Computed values

Formula; Symmetry; System; Theory; Remark; Result
calcium zinc germanide CaZn₄Ge₃; #123; -; rMS-RPBEl; -; density of states within about 0.4 eV of the Fermi energy 0.200 states/eV per atom
zirconium molybdenum rhenium sulfide ZrMo₂ReS₈; #25; -; HSE06+D3(BJ); -; density of states within about 0.4 eV of the Fermi energy 0.215 states/eV per atom
VSiSb; #129; Zr-on-vanadium substitution, 1 out of 8; DFT-HSE06; -; density of states within about 0.4 eV of the Fermi energy 0.227 states/eV per atom
Ir3Ge; I4/mcm; neutral Ge vacancy, 32-atom cell; DFT-r2SCAN; -; density of states within about 0.4 eV of the Fermi energy 0.771 states/eV per atom
AlTi₂N MAX phase; -; -; r²SCAN+rVV10; -; density of states within about 0.4 eV of the Fermi energy 0.429 states/eV per atom
V2Ru3Ir3; Pm; neutral Ir vacancy (site 1 of 3), 32-atom cell; SCAN+rVV10; -; density of states within about 0.4 eV of the Fermi energy 0.886 states/eV per atom
intermetallic Ca₄Ir; #221; Au-on-Ir substitution, 1 out of 8; HISS; -; density of states within about 0.4 eV of the Fermi energy 0.497 states/eV per atom
niobium diselenide; #194; Ta-on-Nb substitution (site 1 of 2), 1 out of 12; rVV10; -; density of states within about 0.4 eV of the Fermi energy 0.644 states/eV per atom
Co5Pd4Ni3; Cm; neutral Ni vacancy (site 1 of 3), 36-atom cell; DFT-PBEsol; -; "density of states within about 0.4 eV of the Fermi energy 1.150 states/eV per atom; electron spin polarization in an energy window around E_F -67.37 %; net μ_spin per cell 36.69 μ_B; maximum local spin moment 1.930 μ_B"
SnSi₄Ge₅; #160; Ga-on-Si substitution (site 1 of 4), 1 out of 16; r²SCAN+SOC; -; density of states within about 0.4 eV of the Fermi energy 0.085 states/eV per atom
intermetallic Fe₃Co₄Al; #123; -; DFT (LDA); -; "density of states within about 0.4 eV of the Fermi energy 0.875 states/eV per atom; electron spin polarization in an energy window around E_F -53.66 %; maximum local spin moment 2.595 μ_B"
strontium cobalt silicide SrCoSi; #129; neutral N at an interstitial site, 24 atoms/cell; r²SCAN-L; -; density of states within about 0.4 eV of the Fermi energy 0.561 states/eV per atom
La2PdNi3Ga4; P-4m2; neutral Ni-on-La antisite, 30-atom cell; DFT-HSE06; -; density of states within about 0.4 eV of the Fermi energy 0.508 states/eV per atom
hafnium niobium tungsten carbide Hf₂NbWC₄; #2; Mn-on-Nb substitution, 1 out of 4; BEEF-vdW; doubtful: the run may have ended in a false, metastable or unconverged electronic or spin state; "density of states within about 0.4 eV of the Fermi energy 0.384 states/eV per atom; net μ_spin per cell 0.000 μ_B; maximum local spin moment 0.002 μ_B"
MgCoZn11; P-1; In substituting for Zn (next to 1 Co, 2 Mg and 9 Zn), 1 in 22; DFT-r2SCAN; -; density of states within about 0.4 eV of the Fermi energy 0.342 states/eV per atom
Ti2Ru4PtAl3; Cm; Zn substituting for Al (next to 3 Al, 8 Ru and 3 Ti), 1 in 9; DFT-PBEsol; doubtful: it relaxed to a cell whose proportions differ from the given one's by over 8%; density of states within about 0.4 eV of the Fermi energy 0.427 states/eV per atom